## Pt3Nb2 (space group C2/m), Au incorporated on the Pt sublattice (next to 8 Nb and 4 Pt), 1 in every 21 substituted
N12 results
remark: doubtful: it includes the strain energy of another functional's geometry
ΔE_sub: 1.02 eV

## ZnCu2GeTe4 (space group I-4), Ga incorporated on the Cu sublattice (site 1 of 2), 1 in every 10 substituted
MACE-MPA-0 (machine-learned potential) results
ΔE_sub: -0.15 eV

## PtRh2LaB (space group P2/m), Y incorporated on the La sublattice, 1 in every 6 substituted
PBEsol results
ΔE_sub: -0.52 eV

## ordered Mg0.75Hg0.25S (space group Pmn2_1), Bi incorporated on the Mg sublattice (site 2 of 2), 1 in every 12 substituted
HSE06 results
remark: doubtful: it includes the strain energy of another functional's geometry
ΔE_sub: 4.19 eV